Computed values

Within DFT (r2SCAN), CrVO4-type InPO4 (Cmcm) is found to have a ΔEf of -2.3 eV atom⁻¹.

PdMnSr2Si (Cmcm) was studied in DFT (r2SCAN), where its ΔEf equals -0.5 eV atom⁻¹.

Ag2PS3 (P-1) was studied in r²SCAN+D4, where its ΔEf equals -0.3 eV atom⁻¹.

Within DFT (r2SCAN), MgY2S3F2 (I4/mmm) is found to have a ΔEf of -2.9 eV atom⁻¹.